Computed values

A C atom (bonded to 2 O, and to Si of the surface) of intact adsorbed CO2 on clean Si(100)-p(2×2) surface with asymmetric dimers (areal coverage of 0.85 per square nanometer) was studied in HSE06 ΔSCF on r²SCAN+rVV10 geometries (remark: not checked against measurements; less sure, as electrons probably drifted into a level that the hole pulls down), where its ΔBE(C 1s) vs. gas-phase CO2 (reference C bonded to 2 O) equals -5.59 eV.

Within PBEsol ΔSCF on r²SCAN+rVV10 geometries, a C atom (bonded to 3 H and N; one of 8 alike) of intact adsorbed Mo(NMe2)4 on amorphous Si3N4 bearing 4.3 NH2 groups and 4.3 NH groups per square nanometer (areal coverage of 0.86 per square nanometer) (remark: not checked against measurements; one small patch, and a learned potential made the glass; the surface is metastable, as it has a lower form; partly dissociated, with a bond stretched by over 18%; a bond of the surface opens) is found to have a core-level C 1s binding-energy shift (relative to C bonded to 3 H and N in gaseous Mo(NMe2)4) of -0.70 eV.

A C atom (bonded to 2 H at 1.08 to 1.10 Å and 2 Si at 1.94 to 1.98 Å; bonded to the added H; 0.7 Å into the amorphous SiO2 from the interface at the Si face (0001) of 4H-SiC) at interstitial H (charge +1; 1.6 Å into the amorphous SiO2 from the interface at the Si face (0001) of 4H-SiC) in a stack of SiO2/4H-SiC structure (polar faces) after nitridation was studied in PBEsol ΔSCF on HSE06 geometries (remark: atoms' shifts narrowly missed their lab check; one small model of the interface; includes this model's interface dipole), where its C 1s CLS vs. the mean BE inside defect-free 4H-SiC equals 0.74 eV, its initial-state C 1s CLS vs. the mean line of the defect-free 4H-SiC interior equals 0.44 eV and its final-state contribution to the C 1s core-level shift relative to the mean line inside defect-free 4H-SiC equals 0.30 eV.

A C atom (in CH3; bonded to 3 H, and to 3 Ru of the surface) of the adsorbed product of the step NMe2* → NMe* + CH3* (earlier: NMe2 is adsorbed alone) on clean Ru(0001) (areal coverage of 0.99 per square nanometer) was studied in PBEsol ΔSCF on r²SCAN+rVV10 geometries (remark: not checked against measurements; the product may have lower forms), where its core-level C 1s binding-energy shift (relative to C bonded to 3 H and N in gaseous HNMe2, after adding the adsorbate-free surface's work function) equals -1.94 eV.

Within RPBE ΔSCF on r²SCAN+rVV10 geometries, a C atom (bonded to 3 H and C; one of 4 alike) of intact adsorbed SiH3(NiPr2) on clean Mo(110) (areal coverage of 0.89 per square nanometer) (remark: not checked against measurements; at best metastable, as a reacted form is lower) is found to have a vacuum-referenced C 1s binding-energy shift (work function of the adsorbate-free surface added) vs. gas-phase SiH3(NiPr2) (C bonded to 3 H and C) of -0.84 eV.

Within HSE06 ΔSCF on r²SCAN+rVV10 geometries, a C atom (in a molecule with no bond to the surface; bonded to H and 2 O) of intact adsorbed HCOOH on am-SiO2 with a surface OH concentration of 4.1 per nm² (areal coverage of 0.69 per square nanometer) (remark: not checked against measurements; one small patch, and a learned potential made the glass; the surface is metastable, as it has a lower form; less sure, as electrons probably drifted into a level that the hole pulls down) is found to have a C 1s XPS chemical shift with respect to C bound to H and 2 O in gas-phase HCOOH of -0.12 eV.

A C atom (in C5H7O2; bonded to 3 H and C; one of 2 alike) of reacted acetylacetone (enol) (split into C5H7O2 (on Ga) and H (on O)) on bare β-Ga2O3(010) (coverage 0.73 per nm²) was studied in PBEsol ΔSCF on r²SCAN+rVV10 geometries (remark: not checked against measurements; the surface is metastable, as it has a lower form; other products may be lower), where its C 1s core-level shift with respect to C bound to 3 H and one C in gas-phase acetylacetone, 1.50 Å from its non-hydrogen neighbour equals 0.12 eV.

A C atom (in C6H15O3Si; bonded to 3 H and C; one of 3 alike) of reacted Si(OEt)4 (split into C6H15O3Si (on Al and Ru) and C2H5O (on Al and Ru)) on bare RuAl(110) (coverage 1.00 per nm²) was studied in PBEsol ΔSCF on r²SCAN+rVV10 geometries (remark: not checked against measurements; other products may be lower), where its core-level C 1s binding-energy shift (relative to C bonded to 3 H and C in gaseous Si(OEt)4, after adding the adsorbate-free surface's work function) equals -0.78 eV.

Mg on C's site next to interstitial H in C in Fd-3m (charge -1, atom: C with 3 C at 1.46 to 1.53 Å and 1 Mg at 1.78 Å, 1.8 Å from the defect) was studied in PBEsol ΔSCF on r²SCAN geometries (remark: such values missed their lab check), where its EB(C 1s) − EB(C 1s, perfect crystal) equals -3.74 eV.

A C atom (in C10H14IrO4; bonded to H and 2 C; C-C 1.40 Å) of the adsorbed product of the step O-H* + Ir(acac)3 → O-Ir(acac)2* + Hacac on hydroxylated α-Al2O3 (0001) facet with bridge-bonded OH at a surface concentration of 15.3/nm² (areal coverage of 0.73 per square nanometer) was studied in PBEsol ΔSCF on r²SCAN+rVV10 geometries (remark: not checked against measurements; the product may have lower forms), where its core-level C 1s binding-energy shift (relative to C bonded to H and 2 C in gaseous Ir(acac)3) equals -0.70 eV.

Within r²SCAN ΔSCF on r²SCAN+rVV10 geometries, a C atom (in C2H5S; bonded to 3 H and C) of reacted EtSH (split into C2H5S (on In) and H (on O)) on hydroxylated cubic bixbyite In2O3(111) (3.4 bridging OH/nm²) (areal coverage of 0.56 per square nanometer) (remark: not checked against measurements; other products may be lower) is found to have a C 1s binding energy shift relative to C bonded to 3 H and C in gas-phase ethanethiol of -1.55 eV, an initial-state part of the C 1s shift (relative to C bonded to 3 H and C in gaseous EtSH) of -0.45 eV and a final-state (screening) part of the C 1s shift (relative to C bonded to 3 H and C in gaseous EtSH) of -1.10 eV.

The carbon-tin pair (C_Ge–Sn_Ge) in Ge (at the measured lattice, charge 0, atom: C with 3 Ge at 2.08 Å and 1 Sn at 2.27 Å, part of the defect) was studied in PBEsol ΔSCF on r²SCAN geometries (remark: such values missed their lab check; one k-point can split like atoms by about 0.3 eV; less sure, as charge may have moved towards the hole), where its C 1s core-level binding energy shift relative to substitutional C on the Ge site in charge state 0 equals -0.16 eV.